{"compound": "Sc2SbAsO8", "space_group": "P-1", "method": "GGA-PBEsol", "E_f [eV atom⁻¹]": -2.4}
{"compound": "Zr4Au4Al3Ga", "space_group": "P-43m", "method": "r²SCAN+D3(BJ)-ATM", "E_f [eV atom⁻¹]": -0.6}
{"compound": "CsRbNbVN4", "space_group": "F-43m", "method": "DFT-LDA", "E_f [eV atom⁻¹]": -1.0}
{"compound": "Ba4SiGe", "space_group": "R-3m", "method": "DFT-LDA", "remark": "doubtful: it includes the strain energy of another functional's geometry", "E_f [eV atom⁻¹]": -0.4}
{"compound": "Mn3FeCo10", "space_group": "Pm", "method": "HSE", "remark": "doubtful: it includes the strain energy of another functional's geometry", "E_f [eV atom⁻¹]": 0.2}
{"compound": "YLuS3", "space_group": "Cmcm", "method": "GGA-PBEsol", "E_f [eV atom⁻¹]": -2.1}
{"compound": "Ca9In4", "space_group": "I4/m", "method": "HSE", "remark": "doubtful: it includes the strain energy of another functional's geometry", "E_f [eV atom⁻¹]": -0.4}
{"compound": "V2Co2Au", "space_group": "P4/mbm", "method": "MACE-MPA-0 (machine-learned potential)", "E_f [eV atom⁻¹]": -0.1}
{"compound": "CaMgTe2Mo2O12", "space_group": "P-4", "method": "DFT-LDA", "remark": "doubtful: it includes the strain energy of another functional's geometry", "E_f [eV atom⁻¹]": -2.3}
{"compound": "Ta5WMo4", "space_group": "P4/mmm", "method": "r²SCAN", "E_f [eV atom⁻¹]": -0.2}
{"compound": "PbHfO3", "space_group": "R-3c", "method": "r²SCAN", "E_f [eV atom⁻¹]": -2.9}
{"compound": "RhIn2", "space_group": "I4/mcm", "method": "MACE-MPA-0 (machine-learned potential)", "E_f [eV atom⁻¹]": -0.4}
{"compound": "CsTlO2", "space_group": "R-3m", "method": "revTPSS", "remark": "doubtful: it includes the strain energy of another functional's geometry", "E_f [eV atom⁻¹]": -0.9}
{"compound": "orthorhombic LaTiO3", "space_group": "Pnma", "method": "optPBE-vdW", "remark": "doubtful: it includes the strain energy of another functional's geometry", "E_f [eV atom⁻¹]": -3.5}
{"compound": "TaSnS4", "space_group": "P21/m", "method": "HSE06+D3(BJ)", "remark": "doubtful: it includes the strain energy of another functional's geometry", "E_f [eV atom⁻¹]": -0.9}
{"compound": "Sc2InN3", "space_group": "Pmmn", "method": "BEEF-vdW", "remark": "doubtful: it includes the strain energy of another functional's geometry", "E_f [eV atom⁻¹]": -1.1}
{"compound": "Sc3PdGe3", "space_group": "C2/m", "method": "optPBE-vdW", "remark": "doubtful: it includes the strain energy of another functional's geometry", "E_f [eV atom⁻¹]": -0.8}
{"compound": "Ba3ZrRu2O9", "space_group": "P63/mmc", "method": "rMS-RPBEl", "remark": "doubtful: it includes the strain energy of another functional's geometry", "E_f [eV atom⁻¹]": -2.2}
{"compound": "rock-salt ThN", "space_group": "Fm-3m", "method": "r²SCAN", "E_f [eV atom⁻¹]": -1.7, "expt.": "formation enthalpy -391.2 kJ/mol (298 K)"}
{"compound": "HfTi5N5", "space_group": "C2/m", "method": "HSE", "E_f [eV atom⁻¹]": -1.7}
{"compound": "Y2Ga3Al3", "space_group": "R-3m", "method": "MS0", "remark": "doubtful: it includes the strain energy of another functional's geometry", "E_f [eV atom⁻¹]": -0.5}
{"compound": "La2Ni2In", "space_group": "P4/mbm", "method": "PET-OMat-S (machine-learned potential)", "E_f [eV atom⁻¹]": -0.5}
{"compound": "La2YCu3O6", "space_group": "C2/m", "method": "GGA-PBEsol", "E_f [eV atom⁻¹]": -2.4}
{"compound": "BaHfAsPO8", "space_group": "Cm", "method": "MACE-MPA-0 (machine-learned potential)", "E_f [eV atom⁻¹]": -2.7}